Calculated properties

According to r2SCAN+rVV10, the reaction O-AlMe2* + MeNH2 → O-AlMe(NHMe)* + CH4 (co-reactant's ligand exchange; following O-H* + AlMe3 → O-AlMe2* + CH4; the grafted Al is bonded to one O and one OH of the surface) on α-cristobalite SiO2(101) at a hydroxyl coverage of 4.9 nm⁻² (one OH per silanol Si) (slab area 1.63 nm² per cell) has a ΔZPE (adsorbed reactants → transition state) of -0.09 eV and a ZPE(TS) − ZPE(separated reactants) of -0.05 eV.
At the r2SCAN+rVV10 level, the reaction NH3(g) + CH3* → NH2* + CH4(g) (exchange with a surface group; the molecule's H atom bonds to the surface group's C atom, and the rest of the molecule stays on the surface) at a surface In atom next to N on otherwise clean GaN(10-10) surface (H* on an N next to the site, 1.32 nm² cell) shows a zero-point vibrational energy (ZPVE) correction to the barrier height, measured from the adsorbed state of -0.15 eV, a ZPE correction to the apparent activation barrier, measured from the separated reactants of -0.02 eV, a change in zero-point energy on adsorption, before reaction of 0.13 eV and a zero-point energy correction to the reaction energy from the separated reactants to the separated products of 0.05 eV.
According to r2SCAN+rVV10, the reaction O-H* + SiH2(NEt2)2 → O-SiH2(NEt2)* + HNEt2 (first ligand exchange) on hydroxylated monoclinic HfO2(-111), with 2.3 terminal OH and 2.3 bridging OH per nm² (1.31 nm² cell) (remark: the reference surface relaxed to a lower form) has a zero-point vibrational energy (ZPVE) correction to the barrier height, measured from the adsorbed state of -0.03 eV and a ZPE correction to the apparent activation barrier, measured from the separated reactants of -0.01 eV.
At the r2SCAN+rVV10 level, the ligand transfer F* + SiHCl(CH3)2 → Cl* + SiHF(CH3)2, which hands Cl to a top Sn atom (originally bonded to 5 O and 1 F) on fluorinated rutile SnO2(110) (9.3 F/nm²) (1.29 nm^2 surface supercell) (remark: sensitive to the slab's thickness) shows a ΔZPE of activation from the adsorbed state of 0.00 eV, a zero-point vibrational energy correction to the TS energy, with separated reactants as the zero of energy of 0.01 eV, a ZPVE correction to the adsorption energy before reaction of 0.02 eV and a zero-point energy correction to the reaction energy, from separated reactants to separated products of 0.00 eV.